{"formula": "tetragonal Cs2CaCl4", "sg": "I4/mmm", "xc": "WC", "formation energy [eV/atom]": -2.46}